Computed values

rhombohedral AgInSeTe (R3m, No. 160), (0001) in-plane biaxial strain of +2.4% | DFT-r2SCAN | average DOS within approximately ±0.2 eV of the Fermi level: 0.252 states/eV per atom | strain energy: 8.821 meV/atom | mean in-plane normal stress in the tension-positive convention: 1.906 GPa
orthorhombic AlCu3Nb (Cmcm, No. 63), uniaxial [001] strain of -0.75% | DFT-r2SCAN | average DOS within approximately ±0.2 eV of the Fermi level: 0.442 states/eV per atom | strain energy: 0.168 meV/atom | uniaxial normal stress (compression negative): -0.657 GPa
tetragonal Co3Fe3Ni (I4mm, No. 107) | SevenNet-l3i5 (machine-learned potential) (remark: doubtful: it relaxed to a cell whose proportions differ from the given one's by over 8%) | arithmetic mean of the Voigt and Reuss shear moduli: 114.6 GPa | E_Hill: 307.2 GPa | c11: 490.8 GPa | c12: 156.1 GPa | c13: 301.1 GPa | c33: 400.5 GPa
orthorhombic manganese ditelluride (Cmce, No. 64), (001) in-plane biaxial strain of -1.6% | DFT-HSE06 | largest on-site spin moment: 3.828 μB; vs measured: unstrained MnTe2 (cubic, Pa-3): ordered moment = 5 μB (for Mn, 4.2 K)